r²SCAN with a full core hole predicts that an O atom (neighbours Ga at 1.82 Å (which has 4 O), Zn at 1.94 Å (5 O), Ga at 1.97 Å (5 O)) in a-InGaZnO (In:Ga:Zn = 1:3:2) (defect-free quenched configuration #5, spectral broadening 1 eV, measured ZnO peak used as the energy calibration standard) (remark: not checked against measurements; a learned potential made the glass) has an O K-edge XAS peak cross-section (1st of 3 peaks) of 1.29 Mb, a maximum cross-section σ_max of O K-edge absorption peak 2 of 3 of 0.65 Mb and a σ_abs at the 3rd of 3 O K-edge peaks of 0.45 Mb.
harmonic transition-state theory on r²SCAN+rVV10//rev-vdW-DF2 gives the reaction O2* → 2 O* on Si/Ti-terminated C54-TiSi2(131) (axes a < b < c) (remark: the same calculation in rev-vdW-DF2 missed its lab check on barriers; it probably has a faster way to split; no saddle, as the path falls straight to the products) a log10 of the forward rate constant in s⁻¹ at 200 °C of 12.3, a log10 of the forward rate constant in s⁻¹ at 300 °C of 12.6, a log10 of the forward rate constant in s⁻¹ at 400 °C of 12.7, a base-10 logarithm of the per-site reverse rate constant in s⁻¹ at 300 °C and unit coverages of -38.0 and a base-10 logarithm of the reactive sticking coefficient at 300 °C of 0.0.
r²SCAN predicts that Cd on In's site in InAl3As4 (space group P-43m) (an ordered alloy) has a QTAIM charge of the Cd atom with the defect in the 0 charge state of 0.53 e and a QTAIM charge of the Cd atom with the defect in the -1 charge state of 0.53 e.
LAK on r²SCAN geometries gives an O atom (neighbours Ga at 1.88 Å (which has 5 O), In at 2.16 Å (5 O), In at 2.20 Å (5 O), Ga at 2.20 Å (5 O); 1.39 Å from the defect) at an O vacancy (charge 0; the missing O was bonded to 2 In and 2 Ga; nearest metals In at 1.8 Å, Ga at 2.1 Å, Ga at 2.1 Å, In at 2.6 Å and Ga at 3.3 Å) in amorphous In-Ga oxide (In:Ga = 1:2) (remark: such values missed their lab check; a learned potential made the glass; the sign means little, as η is near 1) a ¹⁷O quadrupole coupling C_Q (eQV_zz/h) of 1.60 MHz and an electric field gradient asymmetry parameter of 0.96.
rev-vdW-DF2 predicts that the dissociation of adsorbed CH₃NC(CH₃)(O)O into adsorbed CH₃NC(CH₃)O and O on Cu(111) (remark: this method missed its lab check) has an intrinsic activation energy of the surface step, from the adsorbed reactant of 0.14 eV.
RPBE on r²SCAN geometries gives the recoil ejection of HfCl from the surface of (-111) facet of monoclinic HfO₂, bare before replacement of O by 2 Cl at 1.5 nm⁻² (kick away from the surface along its normal, on HfCl as a whole incl. bridging ligands, 6 Hf-O, 1 Hf-Cl and 1 Cl-Hf anchoring bonds, Hf 2.49 Å below the topmost atom, 1.31 nm² cell, 0 K) (remark: not checked against measurements) a single-point removal energy of neutral HfCl with no geometry optimization of 18.70 eV.
r²SCAN+rVV10 gives a surface O atom (bonded to 2 Ga, and to Ga of the adsorbate; 1.8 Å below the adsorbate-free surface's top heavy atom) beside the adsorbed product of the step O-GaMe2* + O3 → O-GaMe(OOOMe)* (earlier: GaMe3 binds at O-H and loses Me as CH4) on OH-terminated β-Ga₂O₃(010) with 5.8 terminal and 5.8 bridging hydroxyls per nm² (θ = 0.73 nm⁻²) (remark: the product may have lower forms) a length of the shortest oxygen–gallium bond of 1.86 Å, a longest O-Ga bond distance of 1.91 Å and an interatomic distance of the O-Ga bond (substrate to adsorbate) of 1.85 Å.
GGA-PBEsol gives O diffusion along the coincidence interface of Ru(0001) with TiN(001) (16:11 surface unit cells, twist angle 4.3°, in-plane strain in TiN of 3.1% and -0.2%) (remark: the same calculation in r2SCAN missed its lab check; an idealized interface) an activation energy for diffusion along [2-1-10] (including any defect formation energy) of 1.86 eV, an activation energy for diffusion along [01-10] (including any defect formation energy) of 1.86 eV, a change in diffusion activation energy from bulk to boundary (direction of lowest activation energy) of 0.82 eV and a ΔQ + E_seg for the direction of lowest activation energy, with ΔQ = Q_gb − Q_bulk of -1.44 eV.